First-principles data

r2SCAN run on Sb₂Se₂Te, ultrathin sheet, biaxial strain ε_∥ = +1.5% finished: hole conductivity effective mass (directional harmonic mean) = 0.501 m0
PBE run on tetragonal ordered Mg₀.₅Zn₀.₅Te in P-4m2, +2.4% isotropic strain within the (110) plane finished: hole conductivity effective mass (directional harmonic mean) = 0.275 m0, strain energy = 4.836 meV atom⁻¹, direction-averaged in-plane stress σ_ip (positive for tension) = 1.021 GPa
PBEsol run on Ba3HfTi2O9 in Amm2, +1.2% uniaxial strain along [001] (remark: doubtful) finished: hole conductivity effective mass (directional harmonic mean) = 1.265 m0
revPBE run on trigonal ordered Ge₀.₂₅Si₀.₇₅C in P3m1, at a pressure of 5 GPa finished: hole conductivity effective mass (directional harmonic mean) = 0.627 m0
PBEsol run on rock-salt SrSe in Fm-3m finished: hole conductivity effective mass (directional harmonic mean) = 0.404 m0
PBEsol run on trigonal Rb₄GaVF₁₂ in P-3m1 (remark: doubtful) finished: hole conductivity effective mass (directional harmonic mean) = 6.411 m0
PBE run on trigonal CdZn₂Te₃ in P3m1, -1% axial strain in the [1-100] direction finished: hole conductivity effective mass (directional harmonic mean) = 0.174 m0, strain energy = 0.486 meV atom⁻¹, axial stress under uniaxial loading (tensile positive) = -0.493 GPa
r2SCAN+D3(BJ)-ATM run on monoclinic TaIrO₄ in P2₁/c, at a pressure of 10 GPa (remark: doubtful) finished: hole conductivity effective mass (directional harmonic mean) = 1.126 m0
PBE run on cubic double perovskite Sr₂AlSbO₆, at a pressure of 20 GPa (remark: doubtful) finished: hole conductivity effective mass (directional harmonic mean) = 0.906 m0
PBEsol run on rhombohedral ordered CdSe₀.₂Te₀.₈ in R3m, -1.2% isotropic strain within the (0001) plane finished: hole conductivity effective mass (directional harmonic mean) = 0.117 m0, strain energy = 2.492 meV atom⁻¹, direction-averaged in-plane stress σ_ip (positive for tension) = -0.904 GPa
PBEsol run on cubic K₂SeBr₆ in Fm-3m, -1% isotropic strain within the (001) plane (remark: doubtful) finished: hole conductivity effective mass (directional harmonic mean) = 0.920 m0
r2SCAN run on orthorhombic ZrGeSi₂O₈ in Cmm2 finished: hole conductivity effective mass (directional harmonic mean) = 1.755 m0
rev-vdW-DF2 run on monoclinic ordered GeS₀.₂₅Se₀.₇₅ in Pm finished: hole conductivity effective mass (directional harmonic mean) = 0.486 m0
vdW-DF-cx run on rhombohedral YIn₂GaO₆ in R3 (remark: doubtful) finished: hole conductivity effective mass (directional harmonic mean) = 2.442 m0
WC run on rutile TiO₂, [110]–[001] shear strain: +5.4% finished: hole conductivity effective mass (directional harmonic mean) = 3.357 m0 [experiment: unstrained TiO2 (anatase, I41/amd): hole mass 0.8 m_e]
PBEsol run on tetragonal CsRbSn₂Cl₆ in P4/mmm finished: hole conductivity effective mass (directional harmonic mean) = 0.060 m0
PBE+D3(BJ) run on tetragonal HgZnSiSe₂S₂ in P-4, +1.5% isotropic strain within the (110) plane finished: hole conductivity effective mass (directional harmonic mean) = 0.596 m0
optB88-vdW run on trigonal Hf₂TiS₆ in P-3m1 finished: hole conductivity effective mass (directional harmonic mean) = 0.595 m0
LDA run on ScIn3O6 in R3, +2% uniaxial strain along [11-20], other dimensions held (remark: doubtful) finished: hole conductivity effective mass (directional harmonic mean) = 1.924 m0, strain energy = 4.198 meV atom⁻¹
LDA run on monoclinic Ce₃HfO₈ in C2/m (remark: doubtful) finished: hole conductivity effective mass (directional harmonic mean) = 1.877 m0
PBE run on monoclinic Sc₃AlB₂N₆ in Cm (remark: doubtful) finished: hole conductivity effective mass (directional harmonic mean) = 2.525 m0
PW91 run on rhombohedral BiAlO₃ in R3c, -1.2% axial strain in the [0001] direction finished: hole conductivity effective mass (directional harmonic mean) = 1.393 m0
r2SCAN run on ZrTiCl8 in P2 (remark: doubtful) finished: hole conductivity effective mass (directional harmonic mean) = 1.888 m0
GFN1-xTB (tight binding) run on 3R-MoSSe, +2% strain along [11-20], no Poisson relaxation finished: hole conductivity effective mass (directional harmonic mean) = 1.139 m0, strain energy = 3.148 meV atom⁻¹, axial stress under uniaxial loading (tensile positive) = 2.624 GPa